Computed values

Crystal  Symmetry  Method  Result  expt.
face-centered cubic Ag  -  PBEsol  frequency of the highest optical mode at Γ in the computed cell 177.2 1/cm; polycrystalline Poisson's ratio ν (Hill average) 0.365; polycrystalline longitudinal elastic wave velocity vl 3.965 km s⁻¹; transverse elastic wave velocity in the polycrystal 1.830 km s⁻¹; ΘD (elastic) 240.3 K  Poisson's ratio 0.38 (fcc), longitudinal speed of sound 3704 m/s (isotropic, derived from tabulated elastic moduli), transverse speed of sound 1.6 km/s (isotropic), Debye temperature 215 K (fcc, 298 K)
zincblende AlP  -  PBEsol  frequency of the highest optical mode at Γ in the computed cell 434.0 1/cm; polycrystalline Poisson's ratio ν (Hill average) 0.276; polycrystalline longitudinal elastic wave velocity vl 7.934 km s⁻¹; transverse elastic wave velocity in the polycrystal 4.414 km s⁻¹; ΘD (elastic) 534.9 K  Debye temperature 687 K (300 K)
rocksalt HfC  Fm-3m  PBEsol  frequency of the highest optical mode at Γ in the computed cell 585.2 1/cm; polycrystalline Poisson's ratio ν (Hill average) 0.202; polycrystalline longitudinal elastic wave velocity vl 6.269 km s⁻¹; transverse elastic wave velocity in the polycrystal 3.830 km s⁻¹; ΘD (elastic) 546.9 K  Poisson's ratio 0.18 (298 K), Debye temperature 553 K (from elastic constants, per gram-atom basis, average or preferred value)
rhombohedral Sb  R-3m  r2SCAN+D3(BJ)  frequency of the highest optical mode at Γ in the computed cell 154.5 1/cm  -
B1 SrS  -  PBEsol  frequency of the highest optical mode at Γ in the computed cell 217.9 1/cm  -
tetragonal KNaF2  P4/mmm  PBEsol  frequency of the highest optical mode at Γ in the computed cell 296.9 1/cm  -
cubic Ta3NbC4  Pm-3m  PBE  frequency of the highest optical mode at Γ in the computed cell 603.8 1/cm; formation energy referenced to the Fm-3m phases of TaC and NbC -2.386 meV/atom  -